DFT results

| formula | case | functional | remark | result |
|---|---|---|---|---|
| GaEt3 adsorbed on Si(100)-(2×1), with one F on each dimer atom | coverage 0.85 per nm², intact | r²SCAN+rVV10 | at best metastable, as a reacted form is lower in r2SCAN+rVV10 | shortest adsorbate–surface Ga–F distance 2.42 angstrom; largest Δr(Ga–C) upon adsorption 0.016 angstrom |
| β-Ga₂O₃ | As_{O}, charge 0, spin 1/2, on the O site with 3 Ga at a mean 1.91 Å, about Cs symmetry, nucleus: As with 3 Ga at 2.26 to 2.34 Å, part of the defect and with the most spin | DD-PBE0 on HSE06 geometries | this charge is never the stable one | ⁷⁵As nuclear quadrupole coupling constant 260 MHz; net spin within the atom's Voronoi cell 0.606 electrons |
| aqueous Si(OH)3-SiH2BH3⁻ | before any attack on the bond shown by the dash | ωB97M-V/SMD//B3LYP-D4 | continuum solvation is poor at so high a charge | WBI of the Si–Si bond to the leaving group 0.91; IAO partial charge of the central Si 1.52 e; intrinsic atomic orbital (IAO) charge of the departing silicon 0.23 e; highest occupied orbital eigenvalue εH -8.521 eV; energy of the lowest unoccupied molecular orbital (which may be diffuse) 0.820 eV |
| reaction Ti(CH3CH(CH3)O)2* + H* → Ti(CH3CH(CH3)O)* + CH3CH(CH3)OH* on Si-terminated C54-TiSi2(111) | - | RPBE//rev-vdW-DF2 | the saddle is only one stage's, and another may be higher; DFT didn't follow the whole path | transition-state energy relative to the separately adsorbed reactants 1.10 eV |
| hydrogen-passivated germanium (110) surface outside the reaction site | reaction SiH3CH3(g) → SiH2CH3* + H* (dissociative adsorption) at two bonded surface atoms (bare Ge and bare Ge), 1.36 nm² cell | RPBE//r²SCAN+rVV10 | r2SCAN+rVV10 missed its lab check on barriers | activation barrier relative to the adsorbed state 0.85 eV; ETS − E(separated reactants) 1.03 eV; Ea,rev 1.76 eV; overall reaction barrier, maximum energy rise from any state to a subsequent state 1.03 eV |
| reaction Ru(MeCp)* → Ru(cyclo[C(CH2)CHCHCHCH])* + H* on Ru(0001) | - | rev-vdW-DF2 | - | C-H bond length in the transition state (breaking bond) 1.58 angstrom; absolute value of the transition-state imaginary frequency, frozen slab 952 cm⁻¹; Bader charge on the adsorbate in the transition state (net) -0.04 e; change in forward activation energy on including zero-point energy -0.18 eV |
| adsorbate-free Al(111) | C atom (bonded to 2 C and O) of intact adsorbed acetylacetone (enol), coverage 0.91 per nm² | PBEsol ΔSCF on r²SCAN+rVV10 geometries | its lab check passed, but had no case like this | Fermi-referenced C 1s XPS binding energy calibrated to a single measured peak 285.76 eV |
| adsorbate-free W(110) | reaction W(CO)6 → W(CO)5* + CO* (dissociative adsorption), 1.13 nm² cell | r²SCAN+rVV10 | the saddle covers only a later part of the step | TS bond length of the W–C bond that is cleaved 2.66 angstrom; minimum possible magnitude of the imaginary frequency at the saddle point 91 cm⁻¹ |
| adsorbed CHCHCHCHC on Ir(111) | - | RPBE//rev-vdW-DF2 | the same calculation in rev-vdW-DF2 missed its lab check | formation energy (reference species: CH₄(g), H₂(g)) 5.92 eV |
| SiCl3 adsorbed on Si-terminated TaSi2(10-12) | - | rev-vdW-DF2 | this method missed its lab check | E_form (ref. HCl(g), SiH₄(g), H₂(g)) -3.29 eV |
| adsorbed Ir(CH₂CHCH₂)₂ on Al/Ir-terminated IrAl(110) | - | rev-vdW-DF2 | a bond is so stretched that an adsorbate may be little more than its pieces; some starts fell apart, so it may be short-lived | maximum Ir–C bond distance in the adsorbate 2.19 angstrom |
| SiMe3F adsorbed on hydroxylated anatase TiO2(001), with 4.7 terminal OH per nm² | coverage 0.78 per nm², intact | r²SCAN+rVV10 | not checked against measurements; the real surface's reconstruction is left out | E_ads (negative for stable adsorption) -0.60 eV |
| second transition state in the aqueous cleavage of the Si-O bond of Si(OH)2(O⁻)-OSiH3 (a cluster model of SiO2 in an alkali) by water | 3 further explicit waters, in pure water, associative path; at this point: Si-O breaks | B3LYP-D4/C-PCM | - | silicon–oxygen separation along the bond to the leaving group 2.218 angstrom; unsigned wavenumber of the imaginary mode 182 cm⁻¹ |
| polar orthorhombic (Pca21) HfO₂ with Ce on 6.25% of the cation sites | clamped to the polar phase's (111) plane at -2% biaxial strain, in its own lowest orientation, one quasi-random Hf30Ce2O64 cell | DFT-r2SCAN | not checked against measurements | energy relative to the polar o-phase (Pca2_1) film -0.4 meV per formula unit |
| the (001) surface of monoclinic (P21/c) HfO2 | with water at a chemical potential of -1.5 eV from a free molecule's energy at 0 K, lowest termination found | r²SCAN+rVV10 | not checked against measurements | water coverage 3.8 H2O per nm² |
| the reaction CH2N* → HCN* + H* on Mo/N-terminated β-Mo2N(001) | - | rev-vdW-DF2 | - | C-H bond length in the transition state (breaking bond) 1.74 angstrom; absolute value of the transition-state imaginary frequency, frozen slab 639 cm⁻¹; Bader charge on the adsorbate in the transition state (net) -1.24 e; change in forward activation energy on including zero-point energy -0.16 eV |
| As-site O near the Al₂O₃/In₀.₅Ga₀.₅As(001) interface with arsenic-terminated In₀.₅Ga₀.₅As | 4.4 Å into the In0.5Ga0.5As from interface 1, the upper As-terminated (001) face of In0.5Ga0.5As against Al2O3 | DFT-HSE06 | one site in one model; a metastable level; includes a wider rearrangement of the stack; this method missed its lab check | defect transition level (0/-1) above EV of In₀.₅Ga₀.₅As 0.22 eV |
| wurtzite GaN with O on 6.25% of the anion sites and compensating vacancies on 2.08% of the cation sites | stress-free, Ga47N45O3 cell, lowest unconstrained path found for polarization reversal in 48 formula units | r²SCAN+rVV10 | - | transition-state cell volume normalized per cation site 23.13 Å3; c/a (TS) 1.641; calculated energy gap (at the transition state) 1.9 eV |
| amorphous indium-zinc oxide (1:3 In:Zn) | Zn atom (bonded to 4 O; 3.38 Å from the defect) at an O vacancy (charge +2; the missing O was bonded to 2 In and 2 Zn; nearest metals Zn at 1.8 Å, Zn at 2.4 Å, In at 2.6 Å, Zn at 2.6 Å and In at 2.7 Å) | LAK on r²SCAN geometries | such values missed their lab check; a learned potential made the glass | zinc-67 quadrupolar coupling C_Q 20.5 MHz |
| initially bare Si0.5Ge0.5(100), with buckled dimers (p(2×2)), after adsorbing 8.2 F per nm² | 1.23 nm² cell | r²SCAN+rVV10 | a rebuilt layer, which a real surface needn't reach; one random arrangement of the alloy; this method missed its lab check on level shifts | valence band maximum of the slab's upper half relative to vacuum -6.15 eV; E_CBM − E_vac for the slab's top half -5.46 eV |
| O interstitial in 1:2:1 (In:Ga:Zn) amorphous In-Ga-Zn oxide | charge -2, as an oxide ion, with O bonded to Ga at 1.93 Å, Zn at 1.96 Å, Ga at 2.01 Å, Zn at 2.13 Å | DFT-r2SCAN | a learned potential made the glass | ω_max of the defect (harmonic, host fixed) 549 cm⁻¹; QTAIM charge of that O atom -1.33 e |
| gaseous Sn(OH) | name: hydroxotin | r²SCAN-D4//ωB97X-D3(BJ) | not checked against measurements | vertical ionisation energy (VIE) 6.97 eV; ionization energy (adiabatic) 6.79 eV; VEA 0.87 eV; electron affinity E(optimized neutral) − E(optimized anion) 0.97 eV; first VDE of the corresponding monoanion 1.02 eV |
| polar orthorhombic (Pca2_1) ZrO₂, Ge on 6.25% of cation sites, dopants filling adjacent cation planes in turn, planes normal to the polar phase's c axis | stress-free, Zr30Ge2O64 cell | DFT-PBEsol | not checked against measurements | calculated energy gap (counting any defect levels) 3.7 eV |
| a-Ru₈₀N₂₀ | melt-quenched | r²SCAN on PBEsol geometries | a learned potential made the glass | approximate Ru share of the PDOS at EF 97 %; approximate N share of the PDOS at EF 3 % |